Cu2HgSiSeS3 (Cm) by r²SCAN => effective mass of electrons 0.18 m0
C28H24Cd2N6O12 (P-1) by r2SCAN+rVV10 => effective mass of electrons 10.00 m0
sodium gold uranium selenide (NaAuUSe3) (Cmcm) by r2SCAN+rVV10 => effective mass of electrons 3.20 m0
FePaSi2O8 (I-4m2) by r2SCAN+U => effective mass of electrons 25.00 m0
potassium bismuth telluride (KBiTe2) (R-3m) by r2SCAN+rVV10 => effective mass of electrons 0.19 m0
Fe2VO4 (C2/m) by r2SCAN+U => effective mass of electrons 6.50 m0
C12H12Ag2N8Zn (P-421c) by r2SCAN+rVV10 => effective mass of electrons 4.30 m0
lithium mercury chloride (LiHg2Cl5) (P1) by r2SCAN+rVV10 => effective mass of electrons 0.76 m0
Cs2RbSr2Cl7 (I4/mmm) by r2SCAN+rVV10 => effective mass of electrons 0.45 m0
lead thorium chloride (Pb2ThCl8) (Cm) by r2SCAN+rVV10 => effective mass of electrons 1.10 m0
yttrium tribromide (R-3) by r2SCAN+rVV10 => effective mass of electrons 2.00 m0
Tl2BaNb2O7 (C2/m) by r2SCAN+rVV10 => effective mass of electrons 0.73 m0
RaSbO2Br (Cmcm) by r²SCAN => effective mass of electrons 0.80 m0
C7H12O10SZn (Cc) by r2SCAN+rVV10 => effective mass of electrons 12.00 m0
potassium lithium lead chloride (KLiPbCl6) (P312) by r2SCAN+rVV10 => effective mass of electrons 1.20 m0
CsMnBr2Cl (P4/mmm) by r2SCAN+U+rVV10 => effective mass of electrons 0.32 m0